DFT results

crystal, system, functional, remark, potential energy (relative to the slab at rest and the projectile far away) [eV]
initially clean buckled-dimer Si(100)-p(2×2) with 13.5 F atoms added per nm², "one impact of a neutral 25 eV H atom, 0° incidence, aim 0.1 Å from the highest Si atom, line of flight 1.30 Å from F at +0.8 Å and 1.50 Å from F at +0.6 Å relative to the top, T_slab = 0 K, at the peak of the force on the projectile", RPBE on r2SCAN geometries, "not checked against measurements; the pseudopotentials make the closest collision's repulsion too low; one trajectory, not a mean", 24.37